Computed values

compound, space group, case, method, remark, result, experiment
intermetallic Hf2MoFe3, "R-3m, no. 166", "neutral Hf-on-Fe antisite, 24-atom cell, chemical potentials of the pure elements", PET-OMat-S (machine-learned potential), not the ground state, E_f 1.3 eV, -
HfZrNb2Si2 (hafnium zirconium niobium silicide), "I4mm, no. 107", "Ge atom occupying a Si lattice site (next to 4 Hf, 4 Nb and 1 Zr), sublattice concentration 1/10", MACE-MPA-0 (machine-learned potential), -, energy of substitution 0.2 eV, -
Au2Cu8Si, C2/m, "(100) surface, 6.3 Å film", r²SCAN, -, mean distance to the closest neighbouring atom 2.460 angstrom; extent of the slab's atomic coordinates along the surface normal 5.496 angstrom; minimum nearest-neighbour distance 2.400 angstrom, -
intermetallic NbRu4CuAl4, "Amm2, no. 38", "neutral Ru-on-Al antisite (next to 6 Al, 2 Cu and 6 Ru), calculated in a cell of 40 atoms", HSE06, -, D(E) averaged from about 0.4 eV below to about 0.4 eV above E_F 0.226 states/eV per atom, -
tetragonal CsAgCl2, -, "neutral Ag vacancy, calculated in a cell of 32 atoms", r2SCAN0, -, calculated widest DOS gap near the Fermi level E_F 3.293 eV; highest spin moment of any atom 0.095 μB, "CsAgCl2 (Cmcm): optical gap 4.38 eV (powder, indirect, microcrystals grown with NaCl additive (Na/Ag = 0.5), Tauc plot)"
MgHg4Zn3S8, P3m1, "neutral Hg vacancy (site 4 of 4), 48-atom cell", AM05, doubtful, total magnetic moment per cell 0.218 μB; highest spin moment of any atom 0.048 μB, -
Mn4SnO8 (manganese tin oxide), "C2/m, no. 12", "neutral O vacancy (site 2 of 3), 26-atom cell, chemical potentials of the pure elements", TM, not the ground state; doubtful: it includes the strain energy of another functional's geometry, E_f 4.2 eV, -
intermetallic MoIr8 (100) surface, "I4/mmm, no. 139", slab thickness = 8.1 Å, PET-MAD-S 1.6 (machine-learned potential), -, specific surface energy 3.1 J/m2, -
MgZr3N4, I4/mmm, "(100) surface, 11.3 Å film", r²SCAN, -, specific surface energy 1.5 J/m2, -
VWRu2Ni4Si10, "C2, no. 5", -, PBEsol, -, V/N 14 Å3/atom, -
Ruddlesden-Popper Rb3Cd2Cl7 (100) surface, -, slab thickness = 7.8 Å, LDA, -, EA 3.4 eV, -
copper metasilicate, "Pmma, no. 51", "vanadium atom occupying a Cu lattice site, 25% V substitution", M05, not the ground state, calculated electronic gap between occupied and empty levels 0.000 eV; total magnetic moment per cell 4 μB; highest spin moment of any atom 1.818 μB, -